Calculated properties

| compound | space group | case | theory | remark | result | experiment |
|---|---|---|---|---|---|---|
| Sr5Co3F19 | Cc | - | r2SCAN+U | - | volume per atom 13.6 Å^3/atom | - |
| zinc gold fluoride ZnAu2F8 | P21/c | indium on the zinc site | r2SCAN with HSE06 band edges | further charges may be stable | classical hole capture barrier from the configuration coordinate diagram (initial charge 0) 0.43 eV | - |
| diamond-cubic Ge | Fd-3m | substitutional copper atom | HSE06 | further charges may be stable | transition level ε(−1/0) measured from the VBM 0.01 eV; transition level ε(−1/0) measured down from the CBM 0.75 eV; transition level ε(−2/−1) measured from the VBM 0.50 eV; transition level ε(−2/−1) measured down from the CBM 0.27 eV | Ge (Fd-3m): defect level above the valence band 0.04 eV (for Cu, acceptor, first hole), defect level below the conduction band 0.26 eV (for Cu, acceptor), defect level above the valence band 0.33 eV (for Cu, acceptor, second of three levels), defect level below the conduction band 0.26 eV (for Cu, acceptor, substitutional, 2-/3-, Hall vs temperature) |
| europium nickel boride EuNi12B6 | R-3m | - | r2SCAN+U | - | Weiss temperature -2.5 K | - |